Computed values

formula & system & functional & workfunction [eV] \\
\hline
Ba & slab cut parallel to the (0001) plane, thickness ≈ 14 Å, Eu substituted for the outermost Ba & LDA+U & 2.58 \\